First-principles data

* hydroxylated monoclinic ZrO2(-111) surface with a bridging OH density of 4.5 nm⁻², reaction O-Zr(NMe2)3* + O3 → O-Zr(NMe2)2(NMeCH2-OOOH)* (oxidant's insertion; following O-H* + Zr(NMe2)4 → O-Zr(NMe2)3* + HNMe2; the grafted Zr is bonded to two O of the surface), 1.33 nm² cell: r2SCAN+rVV10 (remark: an electron probably moves on adsorption; the surface has already gained unpaired spins) zero-point correction to Ea from the adsorbed state -0.13 eV, zero-point energy correction to the adsorption energy before reaction 0.04 eV